First-principles data

MACE-MPA-0 (machine-learned potential) gives MnRuI6 (#12) (remark: doubtful: it includes the strain energy of another functional's geometry) a formation energy of -0.32 eV per atom.
r2SCAN predicts that PtAgF6 (#163) has a formation energy of -1.44 eV per atom.
PBEsol predicts that K6Bi2SC4O16 (Fd-3) has a formation energy of -1.57 eV per atom.
optB86b-vdW predicts that MnCrB4 (#191) (remark: doubtful: it includes the strain energy of another functional's geometry) has a formation energy of -0.31 eV per atom.
optB88-vdW gives NbMoAgAl5 (#25) (remark: doubtful: it includes the strain energy of another functional's geometry) a formation energy of -0.27 eV per atom.
LDA gives PtRu8 (#139) (remark: doubtful: it includes the strain energy of another functional's geometry) a formation energy of 0.08 eV per atom.
HSE06 predicts that BeZnSi2As4 (#5) has a formation energy of -0.29 eV per atom.
PET-MAD-S 1.6 (machine-learned potential) gives Ti6CuTe2 (#189) a formation energy of -0.42 eV per atom.
r2SCAN predicts that Cd3BiCl3 (#6) has a formation energy of -0.80 eV per atom.
vdW-DF3-opt2 gives InSeBr (#186) a formation energy of -0.77 eV per atom.
vdW-DF2 gives Zr4Cu3Ni5Sn4 (#215) a formation energy of -0.27 eV per atom.
mBEEF predicts that TiNi4Al5 (#123) (remark: doubtful: it includes the strain energy of another functional's geometry) has a formation energy of -0.72 eV per atom.
MACE-MPA-0 (machine-learned potential) predicts that NbCd3 (Pm-3m) has a formation energy of 0.15 eV per atom.
HSE06 predicts that HgZn3S2Se2 (R3m) has a formation energy of -0.72 eV per atom.
PBEsol predicts that Co2P2O7 (C2/m) has a formation energy of -1.70 eV per atom.
BLYP predicts that ZrNi2Al5 (#139) has a formation energy of -0.60 eV per atom.
rev-vdW-DF2 predicts that ZrVSnSe6 (#156) has a formation energy of -0.75 eV per atom.
LDA gives Sc5Bi4S (I4/mmm) (remark: doubtful: it includes the strain energy of another functional's geometry) a formation energy of -0.95 eV per atom.
r2SCAN predicts that Ni2Co7 (#71) has a formation energy of -0.02 eV per atom.
HSE06 gives Ga5Sn3 (#123) (remark: doubtful: it relaxed to a cell whose proportions differ from the given one's by over 8%) a formation energy of 0.13 eV per atom.
LDA gives SrPb2Te2Se (#71) (remark: doubtful: it includes the strain energy of another functional's geometry) a formation energy of -0.85 eV per atom.
BLYP predicts that Co5Pd (#164) (remark: doubtful: it includes the strain energy of another functional's geometry) has a formation energy of 0.14 eV per atom.
PBEsol gives Sr5CaO6 (#12) a formation energy of -2.86 eV per atom.
PET-MAD-S 1.6 (machine-learned potential) predicts that CsRbMgI4 (#65) has a formation energy of -1.67 eV per atom.
WC predicts that CuAl2AsSe2 (#119) (remark: doubtful: it includes the strain energy of another functional's geometry) has a formation energy of -0.53 eV per atom.
LDA gives Co3Ga (#139) (remark: doubtful: it includes the strain energy of another functional's geometry) a formation energy of -0.13 eV per atom.
HSE06 predicts that ordered In4BiAs0.5P1.5 (#6) (remark: doubtful: it includes the strain energy of another functional's geometry) has a formation energy of -0.04 eV per atom.
rev-vdW-DF2 gives NbNi5 (#216) (remark: doubtful: it includes the strain energy of another functional's geometry) a formation energy of -0.22 eV per atom.
WC predicts that LaFe2Si (P63/mmc) (remark: doubtful: it includes the strain energy of another functional's geometry) has a formation energy of -0.30 eV per atom.
LDA gives HfTaSi3C5 (Cm) (remark: doubtful: it includes the strain energy of another functional's geometry) a formation energy of -0.02 eV per atom.
r2SCAN gives Ti5Ni6Al (Immm) a formation energy of -0.42 eV per atom.
SevenNet-0 (machine-learned potential) gives ordered Sn0.5Si0.5C (#25) (remark: doubtful: it includes the strain energy of another functional's geometry) a formation energy of 0.63 eV per atom.